First-principles data

| Formula | Symmetry | Theory | Remark | Energy relative to the composition-weighted average of BeSnSb2 and BePbSb2 in their I-42d forms [meV/atom] |
|---|---|---|---|---|
| Be2SnPbSb4 | I-4 | r2SCAN+D3(BJ) | doubtful: it includes the strain energy of another functional's geometry | 1.032 |